Within r2SCAN+U, F5MnY (space group C2/c, monoclinic) is found to have a largest magnetic moment from the spin density integrated over an atomic sphere of 4.21 μ_B, a mean spin splitting ⟨ΔEs⟩ of the filled bands (topmost 1 eV) of 0.003 eV and a mean spin-splitting energy over the first 1 eV of the unoccupied bands of 0.019 eV.